{"compound": "La6Si2AsI3", "space_group": "C2/m", "method": "r2SCAN+rVV10", "mean Bader charge on lanthanum atoms [e]": 1.42, "mean Bader charge on silicon atoms [e]": -2.04, "mean Bader charge on arsenic atoms [e]": -1.84, "mean Bader charge on iodine atoms [e]": -0.87}
{"compound": "TlAgMg2F6", "space_group": "Fm-3m", "method": "r2SCAN", "mean Bader charge on thallium atoms [e]": 0.88, "mean Bader charge on silver atoms [e]": 0.80, "mean Bader charge on magnesium atoms [e]": 1.80, "mean Bader charge on fluorine atoms [e]": -0.88}
{"compound": "HfZr2Sn4Sb2", "space_group": "C2", "method": "r2SCAN", "mean Bader charge on hafnium atoms [e]": 1.27, "mean Bader charge on zirconium atoms [e]": 1.28, "mean Bader charge on tin atoms [e]": -0.54, "mean Bader charge on antimony atoms [e]": -0.84}
{"compound": "Y2SnN", "space_group": "P6_3/mmc", "method": "r2SCAN", "mean Bader charge on yttrium atoms [e]": 1.65, "mean Bader charge on tin atoms [e]": -1.24, "mean Bader charge on nitrogen atoms [e]": -2.06}
{"compound": "K3PuSb2Se6", "space_group": "C2/m", "method": "r2SCAN+rVV10", "mean Bader charge on potassium atoms [e]": 0.79, "mean Bader charge on plutonium atoms [e]": 1.73, "mean Bader charge on antimony atoms [e]": 1.08, "mean Bader charge on selenium atoms [e]": -1.04}
{"compound": "Cs4ZrTe4", "space_group": "P4_2/nmc", "method": "r2SCAN+rVV10", "mean Bader charge on cesium atoms [e]": 0.77, "mean Bader charge on zirconium atoms [e]": 1.70, "mean Bader charge on tellurium atoms [e]": -1.20}
{"compound": "MgRhAl5", "space_group": "P4/mmm", "method": "r2SCAN", "mean Bader charge on magnesium atoms [e]": 1.60, "mean Bader charge on rhodium atoms [e]": -4.38, "mean Bader charge on aluminum atoms [e]": 0.56}
{"compound": "RhPd2Al3", "space_group": "P-3m1", "method": "r2SCAN", "mean Bader charge on rhodium atoms [e]": -2.23, "mean Bader charge on palladium atoms [e]": -1.75, "mean Bader charge on aluminum atoms [e]": 1.91}
{"compound": "Sr3Ga2SnSi", "space_group": "Imm2", "method": "r2SCAN", "mean Bader charge on strontium atoms [e]": 1.34, "mean Bader charge on gallium atoms [e]": -0.61, "mean Bader charge on tin atoms [e]": -1.37, "mean Bader charge on silicon atoms [e]": -1.43}
{"compound": "YCoSi", "space_group": "P4/nmm", "method": "r2SCAN", "mean Bader charge on yttrium atoms [e]": 1.56, "mean Bader charge on cobalt atoms [e]": -0.62, "mean Bader charge on silicon atoms [e]": -0.94}
{"compound": "Sc2MgTiN", "space_group": "P4/mmm", "method": "r2SCAN", "mean Bader charge on scandium atoms [e]": 1.18, "mean Bader charge on magnesium atoms [e]": 0.36, "mean Bader charge on titanium atoms [e]": -0.59, "mean Bader charge on nitrogen atoms [e]": -2.12}
{"compound": "BaAg2Zn2", "space_group": "P-1", "method": "r2SCAN", "mean Bader charge on barium atoms [e]": 1.27, "mean Bader charge on silver atoms [e]": -0.58, "mean Bader charge on zinc atoms [e]": -0.05}